## the reaction Zn(C2H5)2* + MoF6* → Zn(C2H5)2F* + MoF5* on Mo(110)
RPBE//rev-vdW-DF2 results
remark: an adsorbed state has a lower form, perhaps behind a barrier; the path may rise further; only an estimate, as no saddle converged; further bonds break past the saddle
barrier height from the separately adsorbed reactants: 0.08 eV